{"formula": "monoclinic CuInSe3Zr", "sg": "P21/m", "xc": "DFT-PBEsol", "V/N [Å³ per atom]": 23.1}
{"formula": "cubic Ru7Ti", "sg": "Fm-3m", "xc": "DFT-PBEsol", "V/N [Å³ per atom]": 13.6}